## Sc,F-codoped polar orthorhombic Hf0.5Zr0.5O2 (Pca2₁) with Sc on 6.25% of cation sites and F on 3.12% of anion sites, stress-free, one quasi-random Hf15Zr15Sc2O62F2 cell, uniform polarization reversal with the polar and spacer layers swapping roles
r²SCAN+rVV10 results
remark: not checked against measurements
ΔE between final and initial polarization states, E_final − E_initial, with dopants kept on their original sites: 34.5 meV per formula unit
Ps along c (ΔP/2): 51.7 μC/cm²

## polar o-HfO2 with 6.25% of the cations replaced by Al and 1.56% of the O sites left vacant as compensation, (111) film at 0% biaxial strain, one quasi-random Hf30Al2O63 cell, uniform polarization reversal with the polar and spacer layers swapping roles
LDA results
remark: not checked against measurements
ΔE between final and initial polarization states, E_final − E_initial, with dopants kept on their original sites: 26.5 meV per formula unit
Ps along c (ΔP/2): 47.0 μC/cm²

## Sc,F-codoped polar orthorhombic HfO2 (Pca2₁) with Sc on 3.12% of cation sites and F on 1.56% of anion sites, stress-free, one quasi-random Hf31ScO63F cell, uniform polarization reversal with the polar and spacer layers swapping roles
LDA results
remark: not checked against measurements
ΔE between final and initial polarization states, E_final − E_initial, with dopants kept on their original sites: 17.2 meV per formula unit
Ps along c (ΔP/2): 55.8 μC/cm²

## polar o-ZrO2 with 3.12% of the cations replaced by Ba and 1.56% of the O sites left vacant as compensation, (001) film at +2% biaxial strain, one quasi-random Zr31BaO63 cell, uniform polarization reversal with the polar and spacer layers swapping roles
LDA results
remark: not checked against measurements
ΔE between final and initial polarization states, E_final − E_initial, with dopants kept on their original sites: 21.2 meV per formula unit
Ps along c (ΔP/2): 45.4 μC/cm²

## polar orthorhombic (Pca21) ZrO2 with Gd on 3.12% of the cation sites and Nb on 3.12% of the cation sites, stress-free, one quasi-random Zr30GdNbO64 cell, uniform polarization reversal with the polar and spacer layers swapping roles
PBEsol results
remark: not checked against measurements
ΔE between final and initial polarization states, E_final − E_initial, with dopants kept on their original sites: 0.2 meV per formula unit
Ps along c (ΔP/2): 54.1 μC/cm²

## polar o-Hf0.5Zr0.5O2 with 3.12% of the cations replaced by Ca and 1.56% of the O sites left vacant as compensation, (111) film at +2% biaxial strain, one quasi-random Zr16Hf15CaO63 cell, uniform polarization reversal with the polar and spacer layers swapping roles
r2SCAN results
remark: not checked against measurements
ΔE between final and initial polarization states, E_final − E_initial, with dopants kept on their original sites: 9.4 meV per formula unit
Ps along c (ΔP/2): 42.8 μC/cm²

## polar orthorhombic (space group No. 29) Hf0.5Zr0.5O2 co-substituted with La (3.12% of cation sites) and Sc (3.12% of cation sites) plus compensating O-site vacancies (1.56% of O sites), stress-free, one quasi-random Hf15Zr15LaScO63 cell, uniform polarization reversal with the polar and spacer layers swapping roles
LDA results
remark: not checked against measurements
ΔE between final and initial polarization states, E_final − E_initial, with dopants kept on their original sites: 17.9 meV per formula unit
Ps along c (ΔP/2): 51.1 μC/cm²

## polar orthorhombic (Pca21) Hf0.5Zr0.5O2 with Al on 6.25% of the cation sites, compensating vacancies on 1.56% of the O sites and uncompensated vacancies on 3.12% of the O sites, stress-free, one quasi-random Hf15Zr15Al2O61 cell, uniform polarization reversal with the polar and spacer layers swapping roles
r2SCAN results
remark: not checked against measurements; an electronic state is unsure
ΔE between final and initial polarization states, E_final − E_initial, with dopants kept on their original sites: 48.7 meV per formula unit
Ps along c (ΔP/2): 42.8 μC/cm²

## polar orthorhombic (Pca21) Hf0.5Zr0.5O2 with Sc on 6.25% of the cation sites, compensating vacancies on 1.56% of the O sites and uncompensated vacancies on 3.12% of the O sites, stress-free, one quasi-random Hf15Zr15Sc2O61 cell, uniform polarization reversal with the polar and spacer layers swapping roles
PBEsol results
remark: not checked against measurements
ΔE between final and initial polarization states, E_final − E_initial, with dopants kept on their original sites: 20.5 meV per formula unit
Ps along c (ΔP/2): 53.4 μC/cm²

## polar o-Hf0.5Zr0.5O2 co-doped on the cation sublattice with La (12.5%) and Ta (12.5%), stress-free, one quasi-random Hf12Zr12La4Ta4O64 cell, uniform polarization reversal with the polar and spacer layers swapping roles
PBEsol results
remark: not checked against measurements; the polar phase is strongly distorted
ΔE between final and initial polarization states, E_final − E_initial, with dopants kept on their original sites: -14.4 meV per formula unit
Ps along c (ΔP/2): 40.3 μC/cm²

## polar o-HfO2 with 3.12% of the cations replaced by Sr and 1.56% of the O sites left vacant as compensation, (111) film at +1% biaxial strain, one quasi-random Hf31SrO63 cell, uniform polarization reversal with the polar and spacer layers swapping roles
LDA results
remark: not checked against measurements
ΔE between final and initial polarization states, E_final − E_initial, with dopants kept on their original sites: 18.1 meV per formula unit
Ps along c (ΔP/2): 50.8 μC/cm²

## polar orthorhombic (Pca21) HfO2 with La on 12.5% of the cation sites and W on 6.25% of the cation sites, stress-free, one quasi-random Hf26La4W2O64 cell, uniform polarization reversal with the polar and spacer layers swapping roles
r2SCAN results
remark: not checked against measurements
ΔE between final and initial polarization states, E_final − E_initial, with dopants kept on their original sites: 12.3 meV per formula unit
Ps along c (ΔP/2): 41.9 μC/cm²

## Pca2₁ Hf0.5Zr0.5O2 with 9.38% Ge on the cation sites, stress-free, one quasi-random Zr15Hf14Ge3O64 cell, uniform polarization reversal with the polar and spacer layers swapping roles
LDA results
remark: not checked against measurements
ΔE between final and initial polarization states, E_final − E_initial, with dopants kept on their original sites: -0.6 meV per formula unit
Ps along c (ΔP/2): 43.9 μC/cm²

## polar orthorhombic (Pca21) HfO2 with Nb on 3.12% of the cation sites and N on 1.56% of the anion sites, stress-free, one quasi-random Hf31NbO63N cell, uniform polarization reversal with the polar and spacer layers swapping roles
r²SCAN+rVV10 results
remark: not checked against measurements
ΔE between final and initial polarization states, E_final − E_initial, with dopants kept on their original sites: 0.5 meV per formula unit
Ps along c (ΔP/2): 54.6 μC/cm²

## polar orthorhombic (Pca21) HfO2 with Sn on 3.12% of the cation sites and uncompensated vacancies on 1.56% of the O sites, stress-free, one quasi-random Hf31SnO63 cell, uniform polarization reversal with the polar and spacer layers swapping roles
PBEsol results
remark: not checked against measurements
ΔE between final and initial polarization states, E_final − E_initial, with dopants kept on their original sites: 19.7 meV per formula unit
Ps along c (ΔP/2): 51.8 μC/cm²

## zirconium-doped Pca2_1 HfO2 (50% of cation sites) with the dopants filling neighbouring cation planes perpendicular to the polar c axis successively, stress-free, Hf16Zr16O64 cell, uniform polarization reversal with the polar and spacer layers swapping roles
r²SCAN+rVV10 results
remark: not checked against measurements
ΔE between final and initial polarization states, E_final − E_initial, with dopants kept on their original sites: 0.0 meV per formula unit
Ps along c (ΔP/2): 53.7 μC/cm²

## Pca2₁ Hf0.5Zr0.5O2 with 25% Ti on the cation sites, stress-free, one quasi-random Hf12Zr12Ti8O64 cell, uniform polarization reversal with the polar and spacer layers swapping roles
LDA results
remark: not checked against measurements
ΔE between final and initial polarization states, E_final − E_initial, with dopants kept on their original sites: -1.9 meV per formula unit
Ps along c (ΔP/2): 58.4 μC/cm²

## orthorhombic Pca2₁ HfO2 with Ce on 6.25% of cation sites, the dopants ordered in consecutive neighbouring cation planes perpendicular to the polar phase's b axis, stress-free, Hf30Ce2O64 cell, uniform polarization reversal with the polar and spacer layers swapping roles
r2SCAN results
remark: not checked against measurements
ΔE between final and initial polarization states, E_final − E_initial, with dopants kept on their original sites: -0.1 meV per formula unit
Ps along c (ΔP/2): 49.9 μC/cm²

## polar o-HfO2 with 3.12% of the cations replaced by Mg and 1.56% of the O sites left vacant as compensation, (001) film at -2% biaxial strain, one quasi-random Hf31MgO63 cell, uniform polarization reversal with oxygen crossing the cation planes, through Pbcm
LDA results
remark: not checked against measurements
ΔE between final and initial polarization states, E_final − E_initial, with dopants kept on their original sites: -0.1 meV per formula unit
Ps along c (ΔP/2): 66.2 μC/cm²

## polar orthorhombic (Pca21) ZrO2 with uncompensated vacancies on 4.69% of the O sites, stress-free, Zr32O61 cell, uniform polarization reversal with the polar and spacer layers swapping roles
LDA results
remark: not checked against measurements; an electronic state is unsure
ΔE between final and initial polarization states, E_final − E_initial, with dopants kept on their original sites: 19.1 meV per formula unit

## polar o-HfO2 co-doped on the cation sublattice with Y (6.25%) and Nb (6.25%), stress-free, one quasi-random Hf28Y2Nb2O64 cell, uniform polarization reversal with the polar and spacer layers swapping roles
LDA results
remark: not checked against measurements
ΔE between final and initial polarization states, E_final − E_initial, with dopants kept on their original sites: -1.3 meV per formula unit
Ps along c (ΔP/2): 56.6 μC/cm²

## Pca2₁ ZrO2 with 6.25% Ce on the cation sites, (111) film at +3% biaxial strain, one quasi-random Zr30Ce2O64 cell, uniform polarization reversal with the polar and spacer layers swapping roles
PBEsol results
remark: not checked against measurements
ΔE between final and initial polarization states, E_final − E_initial, with dopants kept on their original sites: 0.0 meV per formula unit
Ps along c (ΔP/2): 40.7 μC/cm²

## polar orthorhombic (space group No. 29) Hf0.5Zr0.5O2 co-substituted with Al (3.12% of cation sites) and Y (3.12% of cation sites) plus compensating O-site vacancies (1.56% of O sites), stress-free, one quasi-random Hf15Zr15AlYO63 cell, uniform polarization reversal with the polar and spacer layers swapping roles
r²SCAN+rVV10 results
remark: not checked against measurements
ΔE between final and initial polarization states, E_final − E_initial, with dopants kept on their original sites: 22.0 meV per formula unit
Ps along c (ΔP/2): 46.6 μC/cm²

## Pca2₁ Hf0.5Zr0.5O2 with 6.25% Ti on the cation sites, (111) film at +2% biaxial strain, one quasi-random Hf15Zr15Ti2O64 cell, uniform polarization reversal with the polar and spacer layers swapping roles
LDA results
remark: not checked against measurements
ΔE between final and initial polarization states, E_final − E_initial, with dopants kept on their original sites: 0.0 meV per formula unit
Ps along c (ΔP/2): 50.0 μC/cm²